According to PBE+D3(BJ), Bi2TeSe (P3m1) (+0.75% biaxial strain in the (0001) plane) (remark: doubtful: the gap is so narrow that the bands may be crossed or inverted) has a computed lowest direct band-gap energy E_dir of 0.126 eV.
At the PBEsol level, cubic VCo3N (#221) (+0.5% biaxial strain in the (001) plane) shows a magnetization M of 0.94 μ_B/atom.
According to r2SCAN, Na4LiF5 (I4/mmm) (+2% biaxial strain in the (001) plane) has an energy relative to the unstrained structure of 3.484 meV/atom and a mean in-plane stress (negative in compression) of 2.317 GPa.
According to PBE, Al3V3N8 (P-6) has an atomic volume of 12.7 Å^3/atom.
According to PBE, a 2D sheet of SnWS2Se2 has a computed band-gap energy of 0.00 eV.
According to rigid-ion Morse (force field), tetragonal ordered Mg0.75Zn0.25O (#123) (-3.6% uniaxial strain along [001]) has an energy relative to the unstrained structure of 11.11 meV/atom and a longitudinal stress in uniaxial tension (+) or compression (−) of -11.20 GPa.
According to PBEsol, trigonal HfMoCN (#156) (-3.6% biaxial strain in the (0001) plane, other dimensions held) has a DOS near EF (about ±0.2 eV) of 0.624 states/eV per atom, an average Fermi velocity of 3.494 10⁵ m/s, an energy relative to the unstrained structure of 56.99 meV/atom and a mean in-plane stress (negative in compression) of -24.48 GPa.
According to PBEsol, tetragonal CoNiAl (#107) (+3% uniaxial strain along [110]) has a DOS near EF (about ±0.2 eV) of 1.411 states/eV per atom, an average Fermi velocity of 1.827 10⁵ m/s, an electron spin polarization in an energy window around EF of -65.07 % and a largest local magnetic moment (spin contribution) of 1.050 μ_B.
At the PBE level, monoclinic Zn2PbAs (#6) shows a DOS near EF (about ±0.2 eV) of 0.443 states/eV per atom and an average Fermi velocity of 7.877 10⁵ m/s.
At the PBEsol level, tetragonal HfTaC2 (#115) shows an a-axis lattice constant of 3.446 angstrom, a unit cell dimension c of 4.914 angstrom, a density of 10.91 g/cm³, an average nearest-neighbor distance of 2.096 angstrom, a shortest Ta–neighbor distance in the first coordination shell of 2.074 angstrom and a distance from tantalum to the furthest atom in its first coordination sphere of 2.074 angstrom. Experiment gives Ta0.5Hf0.5C (alloy, rock salt, Fm-3m) a density of 13.6 g/cm³ (X-ray diffraction).
According to HSE06, trigonal ZrSiC2 (#156) has a computed band-gap energy of 1.33 eV.
At the PBE level, kesterite Cu2ZnSnSe4 (#82) (-1% biaxial strain in the (001) plane) shows a (001) out-of-plane strain of 1.219 %.